Simulation summary

HSE06+D3(BJ) run on C22H10Cl4N2 (space group P-1), at 2 GPa (remark: doubtful) finished: hole effective mass (harmonic mean over directions) = 1.802 m0
r2SCAN meta-GGA run on K2SSe3Ta2 (space group P3m1) finished: lowest optical phonon frequency at Γ (imaginary shown as negative) = 36.23 1/cm
r2SCAN meta-GGA run on CaHgSn (space group P6_3/mmc) (remark: doubtful: it relaxed to a cell whose proportions differ from the given one's by over 8%) finished: N(E) within ~0.2 eV of E_F = 0.175 states/eV per atom
r²SCAN+rVV10 run on HfNi4S4 (space group I-42m), (110) plane strained biaxially by +1% finished: volume per atom = 16.4 Å³/atom